| crystal | symmetry | theory | remark | energy of mixing from Rb2SrZn2S4 and Rb2SrZn2Se4 in the C2/m structure [meV/atom] |
|---|---|---|---|---|
| Rb2SrZn2Se3S | Cm, no. 8 | WC | doubtful: it includes the strain energy of another functional's geometry | 8.897 |